{"formula": "the gas-phase dissociative ionization e⁻ + BBr3(OMe2) → BBr3⁺ + Me2O + 2 e⁻", "xc": "CCSD(T)//ωB97X-D3(BJ)", "remark": "not checked against measurements", "thermochemical threshold energy at 0 K [eV]": 11.09}
{"formula": "W(110) (clean) vs. a-SiO2 (4.1 OH nm⁻²)", "case": "initial uptake of HfCl4 after the inhibitor diethyl disulfide (100 Pa; a layer with a one-molecule gap in each cell wherever it stays), precursor pressure of 10 Pa", "xc": "transition-state theory on r²SCAN+rVV10 (no better than guessing on published processes)", "remark": "this method missed its lab check on sticking probabilities; first steps on ideal surfaces, not a film's selectivity; one patch of a glass that a learned potential made; the slab has a lower form; this approach missed its lab check on selectivity; uptake on W(110) is rough", "log10 of the uptake rate on W(110) over that on SiO2 (150 °C)": 0.0, "log10 of the uptake rate on W(110) over that on SiO2 (250 °C)": -0.1, "log10 of the uptake rate on W(110) over that on SiO2 (350 °C)": -0.5}
{"formula": "Σ17 (223)[1-10] symmetric tilt grain boundary in bcc Ta", "xc": "PBEsol + spin-orbit coupling + Landauer transport", "remark": "the same calculation in r2SCAN missed its lab check; may depend on the cell's size", "specific resistance [fΩ m²]": 0.586, "mean electron reflection probability [%]": 50.7, "Landauer conductance per area [×10¹⁵ S/m²]": 0.8657}
{"formula": "electron-attachment-induced fragmentation of vapor-phase SiHF2Br into SiHF2⁻ and neutral Br", "xc": "CCSD(T)//ωB97X-D3(BJ)", "remark": "not checked against measurements", "thermochemical threshold energy at 0 K [eV]": 2.51}